B3LYP-D4/C-PCM with 12 explicit outer waters predicts that the [Ti(C2O4)3]²⁻ anion in water (octahedral, singlet, ligand bound by 6 carboxyl O; ligand, in any protonation state: oxalate) has an avg. d(Ti–O_carboxyl) of 1.968 Å, a H-bond count with outer waters (solute as donor) of 0.00 and a number of H-bonds accepted by the solute from the outer waters of 8.